Relaxed structures from a DFT study of the aqueous cleavage of the Si-N bond of SiF3-NHSiF3 (a cluster model of silicon nitride) by HF with H3O⁺; 3 further explicit waters, its parts already together

They can include metastable forms and fragments. Learned potentials proposed many of the starting structures.

The reactants' complex (7 F, 11 H, 1 N, 4 O and 2 Si atoms, charge +1, singlet), relaxed in B3LYP-D4 in a continuum of water:
25
pbc="F F F"
F -1.268 1.79 -3.01
Si -1.072 0.615 -1.958
F -2.201 -0.451 -2.276
F 0.344 -0.007 -2.307
N -1.162 1.117 -0.36
Si -2.39 1.058 0.785
F -1.822 1.386 2.226
F -3.537 2.13 0.521
F -3.152 -0.331 0.804
F -0.523 -1.296 1.846
O 2.195 -1.64 -0.698
O -0.408 -2.413 -0.252
O 1.742 -0.148 1.377
O 1.273 2.276 0.632
H -0.308 1.612 -0.026
H 0.853 -0.518 1.664
H 2.955 -2.242 -0.644
H 2.295 -1.158 -1.536
H -0.52 -1.827 0.933
H 0.537 -2.291 -0.516
H -0.557 -3.371 -0.193
H 1.601 0.824 1.097
H 2.003 -0.685 0.552
H 1.223 2.928 1.351
H 1.898 2.642 -0.015

The products' complex (7 F, 11 H, 1 N, 4 O and 2 Si atoms, charge +1, singlet), relaxed in B3LYP-D4 in a continuum of water:
25
pbc="F F F"
F -1.661 1.819 0.579
Si -0.219 2.367 0.289
F -0.384 3.928 0.082
F 0.793 2.204 1.479
N 0.434 1.796 -1.26
Si -0.312 -1.592 -0.201
F -0.628 -3.004 -1.014
F -0.006 -2.396 1.218
F -0.697 -0.696 -1.597
F 0.133 -0.125 0.546
O -2.555 -0.704 2.726
O -2.051 -1.405 0.33
O 1.456 -1.736 -0.731
O 2.857 0.473 -0.965
H 1.426 1.436 -1.17
H 3.384 0.692 -0.178
H -2.812 -1.46 3.279
H -1.769 -0.331 3.159
H -0.1 0.974 -1.622
H -2.629 -0.883 -0.252
H -2.244 -1.132 1.306
H 1.638 -2.329 -1.48
H 0.433 2.525 -1.99
H 3.479 0.494 -1.712
H 2.034 -0.913 -0.823

An intermediate (7 F, 11 H, 1 N, 4 O and 2 Si atoms, charge +1, singlet), relaxed in B3LYP-D4 in a continuum of water:
25
pbc="F F F"
F 0.209 3.262 -0.99
Si -0.622 2.596 0.198
F -1.6 3.737 0.714
F 0.443 2.388 1.377
N -1.312 1.172 -0.344
Si -2.265 0.083 0.608
F -3.886 0.054 0.562
F -2.209 -1.086 -0.659
F -2.266 1.212 1.87
F -1.62 -1.038 1.621
O 1.686 -0.02 -1.849
O 0.146 -2.052 -1.251
O 2.256 0.045 0.681
O 0.923 -2.069 1.241
H -1.081 0.894 -1.298
H 0.076 -1.858 1.683
H 1.245 0.757 -2.234
H 2.442 -0.212 -2.43
H 2.074 0.121 -0.321
H 0.7 -1.275 -1.597
H -0.791 -1.724 -1.132
H 1.88 0.829 1.128
H 1.749 -0.789 1.005
H 0.49 -2.225 -0.313
H 1.333 -2.802 1.731

An intermediate (7 F, 11 H, 1 N, 4 O and 2 Si atoms, charge +1, singlet), relaxed in B3LYP-D4 in a continuum of water:
25
pbc="F F F"
F -0.29 2.027 1.413
Si 0.975 1.105 1.216
F 2.257 1.999 1.421
F 0.977 -0.014 2.328
N 0.945 0.376 -0.359
Si 2.497 0.596 -1.577
F 1.691 -0.352 -2.604
F 2.168 2.179 -1.552
F 3.787 0.775 -2.576
F 3.38 -0.08 -0.401
O 0.119 -2.35 -0.072
O -1.656 0.967 -1.423
O -2.446 -0.325 2.525
O -2.17 -1.096 0.105
H 0.789 -0.654 -0.254
H -2.043 -0.288 -0.493
H 0.218 -2.951 -0.829
H -1.321 -1.645 0.045
H 0.385 -2.863 0.709
H -2.074 1.805 -1.165
H -1.862 0.85 -2.365
H -1.717 -0.635 3.087
H 0.092 0.698 -0.87
H -2.266 -0.768 1.079
H -2.434 0.643 2.611
